Formula  Case  Method  Remark  Surface stress component parallel to the 5.21 Å lattice vector (positive = tensile) [N/m]  Diagonal component of the surface stress tensor perpendicular to the 5.21 Å lattice vector (tension taken as positive) [N/m]  Shear surface stress along the 5.21 Å cell edge (absolute value) [N/m]
free-standing (1̄01) slab of monoclinic (P21/c) Hf₀.₅Zr₀.₅O₂ with 8 cation layers  ordering: alternating Hf/Zr planes, surface substitution: O → NH, 3 per face per cell, cell area: 35 Å²  r2SCAN+rVV10  not checked against measurements  1.25  0.17  0.00